Simulation summary

According to DD-r2SCAN, the vacancy-aluminum pair (v_C–Al_Si) in 3C-silicon carbide [F-43m] (most favourable atomic arrangement for each defect charge) (remark: not checked against measurements) has a lowest eigenvalue of the elastic dipole tensor in charge state 0 (positive for lattice expansion) of -2.8 eV, an intermediate eigenvalue of the elastic dipole tensor in charge state 0 (positive for lattice expansion) of -2.1 eV and a largest principal value of the elastic dipole tensor in charge state 0 (positive for lattice expansion) of 11.4 eV.

At the PBEsol on HSE06 geometries level, Be on C's site next to Ge on C's site in C [Fd-3m] (charge -1, spin 1/2, about C3v symmetry, nucleus: C with 4 C at 1.53 to 1.56 Å, 3.77 Å from the atom with the most spin, mean of 3 alike) shows an isotropic ¹³C hyperfine coupling constant of 18.5 MHz, a dipolar part of the ¹³C hyperfine interaction, (A∥ − A_iso)/2 of 2.88 MHz and a spin-up minus spin-down electron count in the atom's Voronoi cell of 0.027 electrons.

At the PBEsol ΔSCF on r2SCAN geometries level, substitutional ruthenium on the indium site in ZB indium(III) phosphide (charge +1, atom: P with 1 Ru at 2.27 Å and 3 In at 2.63 Å, 2.3 Å from the defect) (remark: such values missed their lab check, which had only other elements; one k-point can split like atoms by about 0.3 eV) shows a ΔE_B(P 2p) relative to the perfect crystal of 0.51 eV.

At the ωB97M-V/C-PCM//B3LYP-D4 level, the B-O bond-breaking reaction in wet etching of borosilicate glass (modeled as a B(OH)2-OSi(OH)3 cluster) by aqueous H3PO4 (associative attack at 1 molar etchant, with 4 more water molecules included explicitly) (remark: this method missed its lab check) shows an overall free-energy barrier ΔG‡ (25 °C, largest climb from the reactants or any earlier minimum) of 55.3 kJ/mol and a log10 of the Eyring rate constant per bond (s⁻¹) at 25 °C and 1 M etchant of 3.1.